r2SCAN+rVV10 with HSE06 band edges predicts that the cadmium vacancy (V_Cd) in Ag2CdSnS4 [I-42m] (in the growth that favours it most) (remark: further charges may be stable) has an E_form at the VBM (q = 0) of 1.89 eV, an E_form at the VBM (q = -1) of 2.52 eV and an E_form at the VBM (q = -2) of 2.95 eV.
r2SCAN+rVV10 with HSE06 band edges predicts that lithium on the cadmium site (Li_Cd) in AgCd2InSe4 [I-42m] (in the growth that favours it most) has an E_form at the VBM (q = +1) of 1.64 eV, an E_form at the VBM (q = 0) of 0.98 eV and an E_form at the VBM (q = -1) of 1.04 eV.